Computed values

hexagonal TaSi₂ (tantalum disilicide) (space group P6₂22, hexagonal), interstitial Sb diffusion by r2SCAN meta-GGA => μ(Sb) in the lowest-energy state 0 Bohr magnetons, defect-induced volume change upon relaxation, lowest-energy state 26.9 Å3, minimum Sb-Si distance in the ground state 2.69 Å, minimum Sb-Ta distance in the ground state 2.69 Å
tetragonal WSi₂ (tungsten disilicide) (space group I4/mmm, tetragonal), one added atom of antimony, occupying a Si site after displacing its Si atom by r2SCAN meta-GGA => Sb magnetic moment 0 Bohr magnetons, Ω_rel 28.9 Å3, shortest Sb-W interatomic distance 2.69 Å, shortest Sb-Si interatomic distance 2.74 Å